* beta-yttrium pyrosilicate, bromine substitutional on oxygen (site 1 of 3), substitution level 1/21: r²SCANh computed widest gap near the Fermi level 4.454 eV, computed gap between filled and empty levels 0.959 eV, net spin moment of the cell 1 μB, largest spin moment on one atom 0.139 μB
* Ga8PAs7 [I-42m, No. 121], indium substitutional on gallium (next to 3 As and 1 P), substitution level 1/16: HSE06 computed widest gap near the Fermi level 1.344 eV, computed gap between filled and empty levels 1.344 eV